DFT results

We ran AM05 on the Mo1 Si6 W2(001) surface [#21] (19.8 Å thin film) and found that its calculated band gap Eg is 0.0 eV.
We ran WC on a film with its surfaces parallel to the (001) planes of Al1 As1 (with a thickness of about 8 Å) and found that its calculated band gap Eg is 0.0 eV.
We ran PW91 on TiNbGe4 [F222] and found that its calculated band gap Eg is 0.0 eV.
We ran HSE06@PBE on the antifluorite Rb2S(111) surface [#225] (9.0 Å thin film) and found that its calculated band gap Eg is 2.6 eV.